[DFT-r2SCAN] YScIr2 (Fm-3m, #225): imaginary part of the interband dielectric function at 3 eV = 6.2, imaginary part of the interband dielectric function at 5 eV = 13
[DFT-r2SCAN] LaGa2 (P6/mmm): imaginary part of the interband dielectric function at 0.5 eV = 5.5, imaginary part of the interband dielectric function at 0.75 eV = 8.4, imaginary part of the interband dielectric function at 1 eV = 13, imaginary part of the interband dielectric function at 1.25 eV = 17, imaginary part of the interband dielectric function at 1.5 eV = 33, imaginary part of the interband dielectric function at 2 eV = 13
[DFT-r2SCAN] Pd5In (Cmmm, #65): imaginary part of the interband dielectric function at 3 eV = 10, imaginary part of the interband dielectric function at 5 eV = 5.6
[DFT-r2SCAN] NbRuSi (Ima2, #46): imaginary part of the interband dielectric function at 0.5 eV = 71, imaginary part of the interband dielectric function at 0.75 eV = 40, imaginary part of the interband dielectric function at 1 eV = 34, imaginary part of the interband dielectric function at 1.25 eV = 29, imaginary part of the interband dielectric function at 1.5 eV = 28, imaginary part of the interband dielectric function at 2 eV = 31
[DFT-r2SCAN] Ba3Mg2Zn4 (C2/m, #12): imaginary part of the interband dielectric function at 0.5 eV = 76, imaginary part of the interband dielectric function at 0.75 eV = 56, imaginary part of the interband dielectric function at 1 eV = 35, imaginary part of the interband dielectric function at 1.25 eV = 21, imaginary part of the interband dielectric function at 1.5 eV = 13, imaginary part of the interband dielectric function at 2 eV = 7.6
[DFT-r2SCAN] La4CoPt (C2/c, #15): imaginary part of the interband dielectric function at 0.5 eV = 70, imaginary part of the interband dielectric function at 0.75 eV = 47, imaginary part of the interband dielectric function at 1 eV = 33, imaginary part of the interband dielectric function at 1.25 eV = 25, imaginary part of the interband dielectric function at 1.5 eV = 19, imaginary part of the interband dielectric function at 2 eV = 16
[DFT-r2SCAN] MgRh2ZnGa2 (P-3m1, #164): imaginary part of the interband dielectric function at 3 eV = 9.4, imaginary part of the interband dielectric function at 5 eV = 9.9
[DFT-r2SCAN] Ti3Mn (Immm, #71): imaginary part of the interband dielectric function at 0.5 eV = 44, imaginary part of the interband dielectric function at 0.75 eV = 33, imaginary part of the interband dielectric function at 1 eV = 35, imaginary part of the interband dielectric function at 1.25 eV = 28, imaginary part of the interband dielectric function at 1.5 eV = 27, imaginary part of the interband dielectric function at 2 eV = 27
[DFT-r2SCAN] YAgIn (P-62m): imaginary part of the interband dielectric function at 3 eV = 17, imaginary part of the interband dielectric function at 5 eV = 4.8
[DFT-r2SCAN] La2CS (R-3m, #166): imaginary part of the interband dielectric function at 3 eV = 3.5, imaginary part of the interband dielectric function at 5 eV = 8.0
[DFT-r2SCAN] ScV2Al20 (Fd-3m, #227): imaginary part of the interband dielectric function at 3 eV = 24, imaginary part of the interband dielectric function at 5 eV = 7.1
[DFT-r2SCAN] Ir3Se8 (R-3, #148): imaginary part of the interband dielectric function at 3 eV = 17, imaginary part of the interband dielectric function at 5 eV = 11
[DFT-r2SCAN] Mo3Cr5 (Cmmm): imaginary part of the interband dielectric function at 0.5 eV = 20, imaginary part of the interband dielectric function at 0.75 eV = 12, imaginary part of the interband dielectric function at 1 eV = 18, imaginary part of the interband dielectric function at 1.25 eV = 36, imaginary part of the interband dielectric function at 1.5 eV = 41, imaginary part of the interband dielectric function at 2 eV = 35
[DFT-r2SCAN] LaNiRhAl2 (P4/nmm, #129): imaginary part of the interband dielectric function at 0.5 eV = 68, imaginary part of the interband dielectric function at 0.75 eV = 58, imaginary part of the interband dielectric function at 1 eV = 43, imaginary part of the interband dielectric function at 1.25 eV = 28, imaginary part of the interband dielectric function at 1.5 eV = 23, imaginary part of the interband dielectric function at 2 eV = 20
[DFT-r2SCAN] Sc6GeSb2Se3 (C2/m, #12): imaginary part of the interband dielectric function at 3 eV = 10, imaginary part of the interband dielectric function at 5 eV = 7.9
[DFT-r2SCAN] Nb2V5W4 (P-1, #2): imaginary part of the interband dielectric function at 0.5 eV = 103, imaginary part of the interband dielectric function at 0.75 eV = 49, imaginary part of the interband dielectric function at 1 eV = 30, imaginary part of the interband dielectric function at 1.25 eV = 27, imaginary part of the interband dielectric function at 1.5 eV = 27, imaginary part of the interband dielectric function at 2 eV = 25
[DFT-r2SCAN] BaPdZn2Ga (P4/mmm, #123): imaginary part of the interband dielectric function at 0.5 eV = 8.8, imaginary part of the interband dielectric function at 0.75 eV = 12, imaginary part of the interband dielectric function at 1 eV = 16, imaginary part of the interband dielectric function at 1.25 eV = 15, imaginary part of the interband dielectric function at 1.5 eV = 17, imaginary part of the interband dielectric function at 2 eV = 23
[DFT-r2SCAN] Ni2RhGa (P4/mmm): imaginary part of the interband dielectric function at 3 eV = 13, imaginary part of the interband dielectric function at 5 eV = 9.0
[DFT-r2SCAN] Y2PdSn (Amm2): imaginary part of the interband dielectric function at 0.5 eV = 31, imaginary part of the interband dielectric function at 0.75 eV = 33, imaginary part of the interband dielectric function at 1 eV = 28, imaginary part of the interband dielectric function at 1.25 eV = 28, imaginary part of the interband dielectric function at 1.5 eV = 18, imaginary part of the interband dielectric function at 2 eV = 17
[DFT-r2SCAN] La2Pd5Pt5 (Pmmm): imaginary part of the interband dielectric function at 3 eV = 13, imaginary part of the interband dielectric function at 5 eV = 7.9
[r2SCAN+rVV10] palladium tetrafluoride (Cmce, #64): imaginary part of the interband dielectric function at 0.5 eV = 3.7, imaginary part of the interband dielectric function at 0.75 eV = 6.3, imaginary part of the interband dielectric function at 1 eV = 8.6, imaginary part of the interband dielectric function at 1.25 eV = 4.0, imaginary part of the interband dielectric function at 1.5 eV = 1.3, imaginary part of the interband dielectric function at 2 eV = 1.3
[DFT-r2SCAN] TbRhGe2 (Immm, #71): imaginary part of the interband dielectric function at 3 eV = 12, imaginary part of the interband dielectric function at 5 eV = 10
[r2SCAN+rVV10] BaPt4Bi12 (Im-3, #204): imaginary part of the interband dielectric function at 3 eV = 12, imaginary part of the interband dielectric function at 5 eV = 6.2
[DFT-r2SCAN] AuSi (Cmcm): imaginary part of the interband dielectric function at 0.5 eV = 4.3, imaginary part of the interband dielectric function at 0.75 eV = 6.3, imaginary part of the interband dielectric function at 1 eV = 13, imaginary part of the interband dielectric function at 1.25 eV = 13, imaginary part of the interband dielectric function at 1.5 eV = 16, imaginary part of the interband dielectric function at 2 eV = 16